DFT results

| Compound | Symmetry | Method | Shear modulus of elasticity [GPa] | Elastic modulus [GPa] |
|---|---|---|---|---|
| palladium diphosphide | C2/c, monoclinic | r²SCAN | 66 | 167 |
| lanthanum disilicide | P4_2/mmc, tetragonal | r²SCAN | 37 | 96 |
| In2GaO4(OH) | Pmn21 | r²SCAN | 49 | 132 |
| Be16Cu4GePt3 | P-43m, cubic | r²SCAN | 130 | 308 |